Computed values

## BeAl$_{6}$P$_{2}$As$_{5}$ (space group C2), two widely spaced dopants
HSE06 hybrid DFT results
calculated widest DOS gap near the Fermi level E$_{F}$: 1.679 eV
calculated occupied-unoccupied gap: 0.000 eV

## trigonal elemental selenium, Mo$_\text{Se}$, with 1.85% molybdenum
DSH results
calculated widest DOS gap near the Fermi level E$_{F}$: 0.893 eV
calculated occupied-unoccupied gap: 0.893 eV
net magnetic moment of the simulation cell (spin only): 2 μB
maximum spin magnetic moment on a single atom: 1.858 μB
observed: undoped Se (hexagonal, P3121): band gap 1.74 eV (300 K)

## TiS$_{2}$ (titanium disulphide) (space group I4$_{1}$/amd), Zr$_\text{Ti}$, 1/8 substitution
HISS+SOC results
calculated widest DOS gap near the Fermi level E$_{F}$: 0.649 eV
calculated occupied-unoccupied gap: 0.649 eV
observed: undoped TiS2 (CdI2 type, P-3m1): band gap 0.3 eV (single crystal)

## RbScFeCl$_{6}$ (space group P312), neutral Rb$_\text{i}$, 27-atom host supercell
r2SCAN meta-GGA results
calculated widest DOS gap near the Fermi level E$_{F}$: 1.766 eV
calculated occupied-unoccupied gap: 0.000 eV

## SrIn2SnO6 (space group R3), Ca substituting for Sr, 1 in 4
DFT (PBEsol) results
calculated widest DOS gap near the Fermi level E$_{F}$: 1.461 eV
calculated occupied-unoccupied gap: 1.461 eV

## B1 magnesium selenide, Cd$_\text{Mg}$, 1/27 substitution
HSE06 hybrid DFT results
calculated widest DOS gap near the Fermi level E$_{F}$: 2.707 eV
calculated occupied-unoccupied gap: 2.707 eV
observed: undoped MgSe (zinc blende, F-43m): band gap 4.05 eV (300 K)

## Ta$_{2}$O$_{5}$ (tantalum(V) oxide) (space group Cmmm), Pd$_\text{Ta}$, with 25% palladium
HSE06 hybrid DFT results
calculated widest DOS gap near the Fermi level E$_{F}$: 1.029 eV
calculated occupied-unoccupied gap: 0.462 eV
net magnetic moment of the simulation cell (spin only): 1 μB
maximum spin magnetic moment on a single atom: 0.320 μB
observed: undoped Ta2O5 (phase not stated): band gap 3.9 eV

## Na$_{2}$LaSbTe$_{4}$ (space group P2/m)
HSE06 hybrid DFT results
calculated widest DOS gap near the Fermi level E$_{F}$: 1.351 eV
calculated occupied-unoccupied gap: 1.351 eV